Computed values

Within r2SCAN+rVV10, the etch step (*O)2SiF2 + HF(g) + MeOH(g) → (*O)SiF3 + *OH + CH3OH(g) (HF breaking the Si-O back bond, with MeOH as the proton's relay) on α-quartz SiO2(0001) with 9.7 geminal silanols per nm² (1.44 nm² cell) is found to have a length of the new Si-F bond in the product of 1.58 Å and a length of the new O-H bond in the product of 0.97 Å.

Within r2SCAN+rVV10, the etch step (*C)2SiF2 + HF(g) + H2O(g) → (*C)SiF3 + *CH + H2O(g) (HF breaking the Si-C back bond, with H2O as the proton's relay; once the site has reacted with 1 HF) on H-terminated 4H-SiC(0001) (one H per surface Si atom) (0.98 nm² surface cell) (remark: on the hexagonally stacked one of this polytype's two terraces; other bonds change too) is found to have a length of the new Si-F bond in the product of 1.59 Å and a length of the new C-H bond in the product of 1.08 Å.